r²SCAN+rVV10 gives a (10-11)-oriented surface of hexagonal Au3Sn (P63/mmc) an E_vac − EF of 4.83 eV.
r²SCAN+rVV10 predicts that a (0001)-oriented surface of trigonal Cu3VTe4 (P3m1) has a surface energy γ of 0.38 J m-2.
r2SCAN predicts that monoclinic Y5AlTe4 (C2/m) has a compression modulus of 58 GPa.
PBEsol gives a (001)-oriented surface of tetragonal LaCoGe (P4/nmm) an E_vac − EF of 2.11 eV.
r²SCAN+rVV10 predicts that orthorhombic CsNaLiSb (Pmn21) has a D_calc of 3.40 g cm⁻³, an energy above the convex hull of competing phases of 37 meV per atom and a cohesive energy Ec of 2.18 eV/atom.
r²SCAN+U gives the point defect v_O^{0} in triclinic FeGa7(BAs4O16)(AsO4)5 (P1) a M_tot(with vacancy) − M_tot(pristine) of 0.00 Bohr magnetons.
the study of adsorption in the RPA (on RPBE's orbitals and structures) predicts that the (10-10) surface of Ta2NbN3 (P-62m) has a RPA energy of atop CO relative to its most stable non-atop site of -0.18 eV.
r2SCAN predicts that orthorhombic Bi2Mg9O9 (Cmme) has a net magnetic moment μ of 0.00 μ_B/atom.
r2SCAN gives rhombohedral Sc2MgHfGa2B7 (R-3m) an enthalpy of formation of -0.69 eV/atom.
r²SCAN+rVV10 gives a (112)-oriented surface of tetragonal Li2CdSiTe4 (I-4) a surface energy γ of 0.49 J m-2.
r²SCAN+rVV10 predicts that tetragonal Pr2NiSb2 (I-42d) (remark: 4f moments left out) has a net magnetic moment μ of 0.00 μ_B/atom.
r²SCAN+rVV10 gives the (041) surface of SrPb2Bi (Cmcm) a surface energy γ of 0.38 J m-2.